First-principles data

Compound, Case, Theory, Remark, Mass-weighted displacement ΔQ between the charge states (-1/-2) [amu^½ Å], Largest displacement of an atom between the charge states (-1/-2) [Å]
low quartz (silicon(IV) oxide), "Ir(i), total magnetization (μB): 0 for q = -1, 1 for q = -2, metastable minimum for q = -2", r²SCAN, one charge would lose its carrier to a band, 11.10, 0.86